First-principles data

According to ωB97M-V/SMD//B3LYP-D4, the third transition state in the aqueous cleavage of the Si-Si bond of Si(OH)3-Si(OH)3 (a cluster model of silicon) by F⁻ (3 further explicit waters, etchant at 1 mol/L, associative path; at this point: H transfer) has an intrinsic atomic orbital charge on the central Si of 1.96 e and an intrinsic atomic orbital charge on the leaving Si of 1.10 e.
According to ωB97M-V/SMD//B3LYP-D4, the fourth transition state in the aqueous cleavage of the Si-Si bond of Si(NH2)3-SiH3 (a cluster model of silicon-rich nitride) by HF2⁻ (3 further explicit waters, etchant at 1 mol/L, associative path; at this point: H transfer) has an intrinsic atomic orbital charge on the central Si of 1.85 e and an intrinsic atomic orbital charge on the leaving Si of 0.04 e.
At the ωB97M-V/SMD//B3LYP-D4 level, the third transition state in the aqueous cleavage of the Si-Ge bond of SiH2(OH)-GeH3 (a cluster model of SiGe) by F⁻ with NH4⁺ (3 further explicit waters, etchant at 1 mol/L, its parts already together, associative path; at this point: H transfer) shows an intrinsic atomic orbital charge on the central Si of 1.43 e and an intrinsic atomic orbital charge on the leaving Ge of -0.15 e.
At the ωB97M-V/SMD//B3LYP-D4 level, the third transition state in the aqueous cleavage of the Si-Si bond of Si(OH)-Si at a corner of a ten-atom cage cut from silicon and capped with H, as on a (111) face (a cluster model of silicon) by water (helped by H3PO4) (3 further explicit waters, etchant at 1 mol/L, associative path; at this point: 2 H transfers) shows an intrinsic atomic orbital charge on the central Si of 1.08 e and an intrinsic atomic orbital charge on the leaving Si of -0.14 e.